At the r2SCAN level, Pt at the fcc Cu Σ5 (310)[001] symmetric tilt GB (solute on the Cu site 3.3 Å away from the interface plane, boundary area of 0.81 nm² per solute atom) (remark: this method missed its lab check) shows a segregation energy from substitutional solution in bulk copper (negative when the solute is bound) of 0.00 eV.